DFT results

Q: What does HSE06 on r2SCAN geometries give for an In atom (bonded to 6 O; 3.67 Å from the defect) at an O vacancy holding one H (charge +1; as H on metal; the missing O was bonded to 1 In and 3 Zn; nearest metals Zn at 1.7 Å, In at 1.9 Å, Zn at 2.2 Å, Zn at 2.7 Å and In at 3.3 Å) in amorphous In-Zn oxide (In:Zn = 1:2) (remark: such values missed their lab check, which had only other elements; a learned potential made the glass; the sign means little, as η is near 1)?
A: The ¹¹⁵In C_Q is -110 MHz.

Q: What does r2SCAN with semicore states give for an In atom (bonded to 5 O at 2.12 to 2.16 Å) in amorphous In-Ga-O with In:Ga = 1:1 (defect-free, quenched sample 8) (remark: such values missed their lab check, which had only other elements; a learned potential made the glass)?
A: The ¹¹⁵In C_Q is 316 MHz.